Calculated properties

BH2 adsorbed on Ir(111) precovered with 3.1 acac per nm², 1.61 nm² cell, acac: acetylacetonate / rev-vdW-DF2 (remark: this method missed its lab check on clean surfaces; the layer rearranges into a lower form than its reference; an adsorbed state may be short-lived; the layer has a lower arrangement that the search missed; the search may have missed a lower arrangement of the layer; the clean surface's cell may differ in width) / change in adsorption energy from the clean surface (positive if weaker) 0.48 eV
paraguanajuatite (bismuth selenide), Ti at an interstitial site / r2SCAN+rVV10 (remark: the spin is unsure; a lower state may be missing) / unpaired electrons (charge +4) 0.0 / unpaired electrons (charge +3) 1 / unpaired electrons (charge +2) 2 / local moment on the Ti atom (charge +3, in its PAW sphere) 0.85 μB / local moment on the Ti atom (charge +2, in its PAW sphere) 1.33 μB